Computed values

Formula; Symmetry; Theory; Result
orthorhombic SnNbTi₂N; Cmcm; r²SCAN; states at the Fermi level 0.58 per eV per atom
triclinic Te₂O₃F₂; P1̄; r2SCAN+rVV10; "mean Bader basin volume (Te) 15.6 Å³; mean Bader basin volume (O) 13.6 Å³; mean Bader basin volume (F) 13.6 Å³"
NiSnSe4; C2/m; r2SCAN+rVV10; "reflectance (450 nm) 34 %; reflectance (550 nm) 42 %; reflectance (633 nm) 55 %; reflectance (650 nm) 55 %"
rhombohedral Zn₃Sc₄Si; R3̄m; r²SCAN; "mean Bader charge (Sc) 1.42 e; mean Bader charge (Zn) -1.22 e; mean Bader charge (Si) -2.01 e"